First-principles data

Within r2SCAN, TaOsSb (F-43m) is found to have an electron density-of-states effective mass of 0.68 m0, a CB effective density of states at room temperature of 1.4e+19 per cm³, an energy of the next conduction band above the lowest one of 1.56 eV, a hole effective mass m_p* of 0.58 m0, a valence band DOS mass of 2.3 m0 and a N_V (300 K) of 9e+19 per cm³.
SnUTl2Se4 (P2/m) was studied in HSE06, where its calculated bandgap equals 1.07 eV.
Ca3MgTe4 (Cmmm) was studied in r2SCAN+rVV10, where its average net Bader charge per Ca atom equals 1.47 e, its average net Bader charge per Mg atom equals 1.65 e and its average net Bader charge per Te atom equals -1.51 e.
LaPt7Sb2P2 (I4/mmm) was studied in r2SCAN, where its wavelength of the reflectance dip equals 500 nm and its reflectivity at the bottom of the spectral dip equals 50 %.
Within r2SCAN, SnAgLa2 (Fm-3m) is found to have a free-carrier plasma frequency of 2.37 eV, a v_F,rms of 3.91 ×10⁵ m/s, a λ × ρ_0 of 40.0 ×10⁻¹⁶ Ω m² and a charge-current spin polarization P_j of 71 %.
Within r2SCAN, potassium barium hexanitrocuprate(II) (Fmmm) is found to have a calculated bandgap of 0.66 eV.
YIn2Sn (P4/mmm) was studied in r2SCAN, where its free-carrier plasma frequency equals 6.68 eV, its v_F,rms equals 9.95 ×10⁵ m/s, its λ × ρ_0 equals 12.0 ×10⁻¹⁶ Ω m², its ω_p,min equals 6.53 eV, its largest principal value of ω_p equals 6.99 eV and its ρλ product along the best axis equals 11.1 ×10⁻¹⁶ Ω m².
Zn6RhTi (P-6m2) was studied in r2SCAN, where its L* value equals 75, its a* value equals 4, its yellowness (b*) equals -3 and its C* value in CIELAB color space equals 5.
Within r2SCAN, PaCdLiS4 (Imma) is found to have a number of electrons in occupied 4d states per Cd atom of 10, a centre of gravity of the occupied Cd 4d states with respect to the top of the valence band of -7.55 eV, a number of electrons in occupied 6d states per Pa atom of 2.7, a number of electrons in occupied 5f states per Pa atom of 1.7, a centre of gravity of the occupied Pa 5f states with respect to the top of the valence band of -1.33 eV and a number of electrons in occupied 3p states per S atom of 4.7.
Within r2SCAN+rVV10, C10H14BrN3O2 (Cc) is found to have a principal component of the electric field gradient at the bromine site of -5.94 ×10²¹ V/m², a Br-site field-gradient asymmetry parameter of 0.53, an abs(C_Q) for Br of 44.3 MHz and a highest Br NQR frequency of 23.2 MHz.
ordered TiSe1.5S0.5 (Pm) was studied in r2SCAN+rVV10 (remark: metallic, and in good metals electrons carry most of the heat), where its ratio of bulk to shear moduli (K/G) equals 1.46, its speed of sound (longitudinal) equals 3.88 km/s, its transverse sound velocity equals 2.32 km/s, its Debye velocity equals 2.57 km/s, its Debye characteristic temperature equals 276 K and its minimum lattice contribution to the thermal conductivity equals 0.62 W/mK.
Pd6Au5Al (Cmmm) was studied in r2SCAN, where its unscreened Drude plasma frequency ħω_p equals 5.71 eV, its plasmonic FOM (−Re ε/Im ε) at 633 nm equals 0.48, its percentage of solar radiation absorbed by an opaque slab equals 35 %, its visible transmittance T_vis at a film thickness of 10 nm equals 27 %, its hyperbolic window width equals 0.00 eV and its avg. Im ε_inter for λ from 800 to 2500 nm equals 30.
Ni2BaSb2 (I4/mmm) was studied in r2SCAN, where its free-carrier plasma frequency equals 4.07 eV, its v_F,rms equals 5.22 ×10⁵ m/s, its λ × ρ_0 equals 16.1 ×10⁻¹⁶ Ω m², its ω_p,min equals 3.91 eV, its largest principal value of ω_p equals 4.14 eV and its ρλ product along the best axis equals 15.1 ×10⁻¹⁶ Ω m².
Within r2SCAN, CdBa2TeO6 (R-3) is found to have a number of electrons in occupied 5p states per Ba atom of 5.9, a centre of gravity of the occupied Ba 5p states with respect to the top of the valence band of -10.43 eV, a number of electrons in occupied 4d states per Cd atom of 9.9, a centre of gravity of the occupied Cd 4d states with respect to the top of the valence band of -6.38 eV, a number of electrons in occupied 5s states per Te atom of 0.7 and a centre of gravity of the occupied Te 5s states with respect to the top of the valence band of -9.01 eV.
Within r2SCAN, Ga2InAg8 (C2/m) (remark: metallic, and in good metals electrons carry most of the heat) is found to have a ratio of bulk to shear moduli (K/G) of 4.26, a speed of sound (longitudinal) of 3.58 km/s, a transverse sound velocity of 1.51 km/s, a Debye velocity of 1.71 km/s, a Debye characteristic temperature of 197 K and a minimum lattice contribution to the thermal conductivity of 0.55 W/mK.
Pt3Co2V3 (Pmmm) was studied in r2SCAN, where its heat of formation equals -0.37 eV/atom.